Relaxed structures from a DFT study of interstitial O next to interstitial O in Si3N4 (P63/m)

They can include metastable forms and reference structures, such as a clean host or a free molecule. Learned potentials proposed many of the starting structures, and made any amorphous part.

A periodic cell (N96O2Si72, charge -2), relaxed in HSE06:
170
Lattice="0 -13.173 0 11.4082 -6.5865 0 -3.8027 6.5865 11.6245" pbc="T T T"
N 8.591 -15.3 0.735
Si 5.378 -14.696 0.74
Si 9.996 -14.304 0.696
N 5.192 -12.968 0.745
N 8.99 -11.206 0.706
Si -0.219 -10.499 0.729
Si 7.402 -10.507 0.723
N -0.059 -8.78 0.678
N 7.627 -8.798 0.669
N 4.8 -8.566 0.665
Si 1.497 -8.07 0.652
Si 9.211 -8.105 0.717
Si 6.315 -7.681 0.694
N 1.355 -6.351 0.682
N 9.069 -6.377 0.714
N 5.18 -4.627 0.712
Si 3.593 -3.926 0.72
N 1.023 -2.189 0.707
N 3.79 -2.205 0.732
Si 2.414 -1.159 0.722
N 1.372 -11.2 0.754
N 2.285 -8.465 2.085
N 6.521 -6.711 2.094
N 10.389 -17.574 2.182
Si 7.819 -15.811 2.191
N 6.218 -15.155 2.182
N 2.366 -13.397 2.174
N 10.002 -13.364 2.162
Si 5.222 -12.052 2.229
Si 2.192 -11.663 2.231
Si 9.813 -11.638 2.173
N 6.62 -11.033 2.172
Si 3.977 -8.568 2.179
N 10.06 -8.544 2.157
Si 1.369 -5.442 2.167
Si 8.979 -5.433 2.174
Si 6.071 -5.051 2.154
N 0 -4.389 2.164
N 2.787 -4.437 2.168
N 7.643 -4.338 2.177
Si 0.214 -2.679 2.165
N 3.798 -11.102 2.425
N 4.173 -9.916 3.139
O 4.497 -7.394 3.137
N 7.621 -8.744 3.517
N 8.614 -15.287 3.636
Si 5.395 -14.735 3.649
Si 10.035 -14.305 3.622
N 8.992 -11.178 3.627
Si -0.219 -10.497 3.643
Si 7.385 -10.453 3.637
N -0.018 -8.782 3.626
Si 1.575 -8.111 3.622
Si 9.19 -8.098 3.599
Si 6.16 -7.632 3.639
N 1.375 -6.381 3.629
N 9.071 -6.365 3.627
N 5.224 -4.575 3.603
Si 3.612 -3.945 3.617
N 1.016 -2.2 3.622
N 3.797 -2.221 3.629
Si 2.416 -1.182 3.623
N 5.279 -13.026 3.664
N 1.359 -11.213 3.673
O 5.591 -8.833 4.671
Si 4.067 -9.434 4.971
N 2.459 -8.602 5.039
Si 5.227 -12.093 5.124
Si 2.219 -11.697 5.116
N 6.666 -11.131 5.091
N -1.398 -6.783 5.086
N 6.322 -6.661 5.088
Si 1.382 -5.442 5.082
Si 8.987 -5.432 5.078
Si -1.594 -5.057 5.082
Si 6.059 -5 5.078
N 0.005 -4.396 5.092
N 2.797 -4.438 5.071
N 7.651 -4.338 5.076
Si 0.193 -2.68 5.075
Si 7.84 -2.641 5.092
N -1.388 -1.979 5.063
N 6.226 -2.01 5.105
N 2.359 -0.252 5.075
N -1.025 2.191 5.094
N 3.816 -11.133 5.278
Si 6.082 -7.871 6.345
Si -0.21 -10.495 6.538
Si 7.4 -10.528 6.533
N 0.02 -8.782 6.526
N 7.575 -8.816 6.503
Si 1.642 -8.136 6.514
Si 9.148 -8.125 6.507
Si -1.356 -7.736 6.539
N 1.424 -6.4 6.536
N 9.04 -6.39 6.523
N 5.19 -4.583 6.525
Si 3.596 -3.932 6.527
N 1.006 -2.196 6.532
N 3.791 -2.217 6.534
Si 2.409 -1.182 6.527
N 8.633 -15.323 6.552
N 5.245 -13.024 6.584
N 1.356 -11.233 6.552
N 9.003 -11.203 6.553
Si 5.392 -1.564 6.558
N 4.655 -8.788 6.653
N 6.159 -6.843 7.913
Si 5.178 -12.035 8.006
N 6.595 -11.031 7.995
N 2.36 -8.595 8.032
N -1.396 -6.789 7.998
Si 1.382 -5.449 7.992
Si -1.584 -5.064 8.003
Si 6.009 -5.131 7.954
N 0.008 -4.397 8.009
N 2.786 -4.433 7.982
N 7.6 -4.411 7.97
Si 0.194 -2.677 7.985
Si 7.816 -2.696 7.987
N -1.396 -1.984 7.963
N 6.229 -2.007 8.006
N 2.382 -0.228 7.97
Si -2.426 1.144 7.964
Si 2.202 1.498 7.996
N -1.034 2.188 7.988
N 3.784 -11.016 8.081
Si 3.952 -9.286 8.058
Si 7.391 -10.498 9.438
N 7.584 -8.784 9.415
Si -1.396 -7.734 9.449
Si 6.189 -7.745 9.377
N 5.175 -4.638 9.416
Si 3.597 -3.93 9.432
N 1.001 -2.164 9.436
N 3.8 -2.213 9.423
Si -2.238 -1.524 9.405
Si 5.392 -1.534 9.445
Si 2.425 -1.165 9.424
N -2.396 0.205 9.42
N 1.354 1.957 9.443
Si -0.223 2.673 9.44
N -2.792 4.415 9.437
N -0.031 -8.783 9.467
N 4.791 -8.766 9.487
Si 1.555 -8.107 9.462
N 1.388 -6.376 9.465
N -2.42 -4.61 9.458
N 5.223 0.189 9.456
N 2.466 -0.184 10.841
Si 5.189 -12.02 10.897
N 3.808 -10.97 10.927
N 6.592 -11 10.893
Si 3.995 -9.252 10.923
N 2.399 -8.563 10.912
N -1.414 -6.779 10.902
N 6.187 -6.791 10.856
Si 1.371 -5.419 10.921
Si 6.009 -5.072 10.869
Si -1.591 -5.046 10.925
N 2.784 -4.417 10.893
N 7.594 -4.382 10.861
Si 7.811 -2.676 10.884
Si 0.192 -2.625 10.907
N -1.416 -1.965 10.865
N 6.234 -1.977 10.89
Si -2.439 1.169 10.863
Si 2.221 1.525 10.883
N -1.027 2.172 10.891
N 0.002 -4.356 10.958

A periodic cell (N96O2Si72, charge -3, net moment 1 μB), relaxed in HSE06:
170
Lattice="0 -13.173 0 11.4082 -6.5865 0 -3.8027 6.5865 11.6245" pbc="T T T"
N 8.593 -15.294 0.744
Si 5.379 -14.688 0.745
Si 10.001 -14.303 0.704
N 5.191 -12.96 0.748
N 8.993 -11.209 0.71
Si -0.213 -10.495 0.736
Si 7.409 -10.505 0.724
N -0.055 -8.778 0.683
N 7.631 -8.798 0.673
N 4.801 -8.563 0.665
Si 1.5 -8.068 0.655
Si 9.215 -8.104 0.72
Si 6.319 -7.681 0.696
N 9.073 -6.375 0.717
N 1.356 -6.349 0.685
N 5.185 -4.628 0.717
Si 3.603 -3.921 0.723
N 1.026 -2.182 0.711
N 3.796 -2.2 0.736
Si 2.42 -1.155 0.727
N 1.377 -11.196 0.761
N 2.289 -8.461 2.089
N 6.528 -6.711 2.096
N 10.395 -17.573 2.187
Si 7.819 -15.807 2.199
N 6.221 -15.146 2.187
N 2.371 -13.392 2.18
N 10.007 -13.36 2.169
Si 5.224 -12.046 2.233
Si 2.194 -11.658 2.237
Si 9.817 -11.635 2.179
N 6.623 -11.03 2.175
Si 3.981 -8.564 2.181
N 10.061 -8.541 2.16
Si 1.371 -5.438 2.17
Si 8.982 -5.428 2.178
Si 6.076 -5.049 2.156
N 0.002 -4.384 2.167
N 2.79 -4.436 2.171
N 7.646 -4.334 2.181
Si 0.215 -2.676 2.166
N 3.801 -11.094 2.428
N 4.177 -9.909 3.144
O 4.501 -7.389 3.139
N 7.624 -8.742 3.523
N 8.618 -15.282 3.643
Si 10.041 -14.302 3.629
N 8.992 -11.178 3.632
Si -0.212 -10.493 3.649
Si 7.389 -10.451 3.64
N -0.012 -8.779 3.631
Si 1.579 -8.107 3.627
Si 9.193 -8.095 3.601
Si 6.164 -7.629 3.64
N 1.378 -6.379 3.633
N 9.074 -6.363 3.631
N 5.23 -4.577 3.605
Si 3.622 -3.942 3.618
N 1.018 -2.194 3.624
N 3.802 -2.219 3.634
Si 2.422 -1.181 3.628
Si 5.398 -14.731 3.653
N 5.28 -13.021 3.669
N 1.364 -11.21 3.68
O 5.592 -8.827 4.677
Si 4.069 -9.431 4.978
N 2.466 -8.596 5.043
Si 5.229 -12.089 5.13
Si 2.221 -11.695 5.122
N 6.667 -11.128 5.096
N -1.393 -6.778 5.092
N 6.324 -6.659 5.092
Si 1.383 -5.439 5.087
Si 8.99 -5.425 5.081
Si -1.591 -5.055 5.086
Si 6.062 -4.996 5.08
N 0.006 -4.393 5.093
N 2.8 -4.437 5.072
N 7.653 -4.334 5.079
Si 0.193 -2.678 5.076
Si 7.839 -2.638 5.099
N -1.387 -1.976 5.064
N 6.229 -2 5.11
N 2.364 -0.25 5.08
N -1.019 2.193 5.099
N 3.818 -11.129 5.281
Si 6.084 -7.869 6.349
Si -0.203 -10.492 6.546
Si 7.404 -10.526 6.539
N 0.026 -8.779 6.53
N 7.577 -8.815 6.506
Si 1.646 -8.133 6.519
Si 9.151 -8.123 6.508
Si -1.349 -7.733 6.544
N 1.428 -6.397 6.54
N 9.042 -6.389 6.524
N 5.195 -4.584 6.528
Si 3.604 -3.93 6.525
N 1.007 -2.191 6.533
N 3.796 -2.215 6.537
Si 2.415 -1.183 6.532
N 8.639 -15.318 6.556
N 5.247 -13.019 6.59
N 1.36 -11.231 6.558
N 9.005 -11.2 6.557
Si 5.395 -1.56 6.562
N 4.658 -8.789 6.662
N 6.163 -6.844 7.917
Si 5.179 -12.031 8.014
N 6.599 -11.03 8.001
N 2.365 -8.587 8.039
N -1.393 -6.784 8.003
Si 1.385 -5.443 7.993
Si -1.581 -5.059 8.008
Si 6.013 -5.132 7.958
N 0.01 -4.393 8.01
N 2.792 -4.431 7.983
N 7.6 -4.409 7.975
Si 0.194 -2.674 7.985
Si 7.814 -2.694 7.988
N -1.394 -1.981 7.964
N 6.231 -2.001 8.009
N 2.388 -0.226 7.974
Si -2.425 1.148 7.965
Si 2.205 1.5 8.002
N -1.031 2.188 7.993
N 3.786 -11.012 8.086
Si 3.953 -9.282 8.07
Si 7.395 -10.495 9.445
N 7.589 -8.782 9.418
Si 6.195 -7.743 9.385
N 5.178 -4.641 9.419
Si 3.603 -3.929 9.434
N 1.003 -2.159 9.437
N 3.804 -2.213 9.427
Si -2.234 -1.52 9.406
Si 5.395 -1.533 9.448
Si 2.431 -1.164 9.427
N -2.395 0.207 9.421
N 1.359 1.956 9.447
Si -0.214 2.678 9.446
N -2.789 4.419 9.44
N -0.026 -8.78 9.47
N 4.796 -8.762 9.496
Si 1.558 -8.102 9.47
Si -1.39 -7.731 9.454
N 1.39 -6.371 9.467
N -2.416 -4.606 9.464
N 5.226 0.191 9.462
N 2.471 -0.181 10.844
Si 5.191 -12.013 10.901
N 3.81 -10.964 10.931
N 6.597 -10.998 10.899
Si 3.995 -9.247 10.933
N 2.404 -8.552 10.92
N -1.411 -6.773 10.907
N 6.193 -6.789 10.863
Si 1.371 -5.414 10.922
Si 6.012 -5.07 10.872
Si -1.589 -5.042 10.93
N 2.787 -4.416 10.896
N 7.595 -4.379 10.867
Si 7.812 -2.674 10.887
Si 0.193 -2.62 10.905
N -1.414 -1.961 10.866
N 6.236 -1.974 10.892
Si -2.438 1.172 10.864
Si 2.224 1.531 10.887
N -1.025 2.173 10.895
N 0.003 -4.35 10.96

A periodic cell (N96O2Si72, charge -2), relaxed in HSE06:
170
Lattice="0 -13.173 0 11.4082 -6.5865 0 -3.8027 6.5865 11.6245" pbc="T T T"
O 7.897 -13.171 0.309
N 8.69 -15.519 0.734
Si 5.37 -14.772 0.75
Si 9.928 -14.285 0.703
N 5.298 -13.048 0.727
N 1.327 -11.224 0.733
Si -0.23 -10.471 0.726
N -0.043 -8.753 0.735
N 4.815 -8.741 0.724
Si 1.558 -8.098 0.716
Si 9.227 -8.075 0.735
Si 6.198 -7.725 0.729
N 1.399 -6.367 0.741
N 9.045 -6.358 0.725
N 5.165 -4.636 0.731
Si 3.577 -3.935 0.727
N 1.013 -2.181 0.731
N 3.77 -2.222 0.741
Si 2.412 -1.148 0.714
N 9.122 -10.986 0.772
Si 7.484 -10.389 0.782
N 7.626 -8.691 0.769
Si 5.202 -12.022 2.113
N 10.383 -17.581 2.194
Si 7.827 -15.889 2.177
N 6.222 -15.236 2.195
N 2.403 -13.38 2.175
N 9.994 -13.357 2.184
Si 2.207 -11.647 2.154
Si 9.84 -11.625 2.194
N 3.81 -10.992 2.184
N 6.605 -10.968 2.177
Si 4.012 -9.273 2.153
N 2.417 -8.57 2.168
N 10.06 -8.518 2.197
N 6.176 -6.789 2.193
Si 1.387 -5.433 2.183
Si 8.994 -5.432 2.183
Si 6.003 -5.071 2.19
N 0.028 -4.381 2.224
N 2.792 -4.42 2.192
N 7.598 -4.424 2.198
Si 0.221 -2.669 2.189
N 8.625 -15.354 3.631
Si 5.408 -14.696 3.623
Si 10.028 -14.323 3.619
N 5.235 -12.968 3.603
N 1.376 -11.209 3.63
N 8.99 -11.188 3.649
Si -0.209 -10.5 3.63
Si 7.396 -10.501 3.638
N -0.002 -8.783 3.639
N 4.816 -8.769 3.627
N 7.608 -8.781 3.644
Si 1.594 -8.118 3.62
Si 9.2 -8.105 3.64
Si 6.217 -7.748 3.632
N 1.419 -6.391 3.626
N 9.012 -6.383 3.638
N 5.169 -4.623 3.647
Si 3.593 -3.906 3.64
N 1.03 -2.17 3.643
N 3.811 -2.192 3.638
Si 2.432 -1.15 3.628
Si 5.186 -12.029 5.062
Si 2.212 -11.658 5.078
N 3.805 -10.987 5.086
N 6.584 -11.003 5.084
Si 4.014 -9.271 5.078
N 2.428 -8.57 5.075
N -1.409 -6.797 5.085
N 6.19 -6.797 5.089
Si 1.384 -5.437 5.067
Si 8.981 -5.434 5.084
Si -1.59 -5.069 5.094
Si 6.006 -5.071 5.096
N 0.003 -4.394 5.084
N 2.78 -4.404 5.089
N 7.6 -4.392 5.091
Si 0.217 -2.678 5.092
Si 7.818 -2.675 5.084
N -1.37 -1.973 5.091
N 6.233 -1.973 5.087
N 2.402 -0.209 5.086
N -1.022 2.171 5.085
N 8.624 -15.347 6.54
N 5.214 -12.976 6.523
N 1.369 -11.222 6.531
N 8.97 -11.221 6.541
Si -0.211 -10.508 6.535
Si 7.39 -10.507 6.538
N 0.003 -8.792 6.534
N 4.82 -8.769 6.536
N 7.604 -8.79 6.531
Si 1.598 -8.117 6.532
Si 9.197 -8.116 6.544
Si -1.372 -7.747 6.539
Si 6.224 -7.748 6.54
N 1.42 -6.387 6.502
N 9.002 -6.39 6.53
N 5.164 -4.625 6.548
N 1.015 -2.175 6.545
N 3.8 -2.2 6.538
Si 5.39 -1.526 6.535
Si 2.418 -1.158 6.541
Si 3.577 -3.915 6.556
Si 5.185 -12.031 7.982
N 3.807 -10.998 7.989
N 6.57 -10.996 7.98
Si 4.026 -9.283 7.996
N 2.412 -8.671 7.96
N -1.375 -6.803 7.996
N 6.196 -6.8 7.988
Si 1.352 -5.419 7.955
Si -1.605 -5.075 8.007
Si 6.004 -5.075 8.005
N -0.021 -4.395 7.954
N 2.753 -4.388 8.006
N 7.595 -4.393 7.975
Si 0.209 -2.681 8.012
Si 7.808 -2.68 7.99
N -1.378 -1.971 7.993
N 6.225 -1.971 7.988
N 2.398 -0.208 7.989
Si -2.44 1.147 7.982
Si 2.21 1.514 7.987
N -1.029 2.153 7.976
N 1.429 -6.521 9.287
Si 7.395 -10.512 9.439
N -0.051 -8.834 9.436
N 7.611 -8.798 9.42
Si 1.554 -8.244 9.411
N -2.469 -4.669 9.431
N 1.008 -2.162 9.446
N 3.799 -2.186 9.446
Si 5.39 -1.518 9.447
Si 2.404 -1.161 9.449
N -2.406 0.212 9.425
N 5.22 0.204 9.437
N 1.357 1.952 9.436
Si -0.241 2.631 9.443
N -2.8 4.405 9.437
N 4.824 -8.769 9.456
Si -1.399 -7.746 9.46
Si 6.245 -7.745 9.451
N 5.185 -4.605 9.451
Si 3.587 -3.907 9.477
Si -2.212 -1.514 9.454
O 2.854 -6.495 9.665
Si 5.191 -12.013 10.89
N 3.794 -11.001 10.881
N 6.578 -10.99 10.887
Si 4.008 -9.284 10.91
N 2.352 -8.706 10.905
N -1.449 -6.807 10.896
N 6.36 -6.773 10.867
Si 6.005 -5.062 10.926
Si -1.544 -5.041 10.899
N 7.606 -4.38 10.887
N -0.087 -4.333 10.884
Si 0.177 -2.735 10.9
Si 7.81 -2.673 10.9
N -1.379 -1.877 10.902
N 6.241 -1.938 10.896
N 2.386 -0.201 10.895
Si -2.453 1.138 10.896
Si 2.202 1.517 10.895
N -1.03 2.141 10.901
N 2.9 -4.328 10.992
Si 2.804 -6.033 11.273
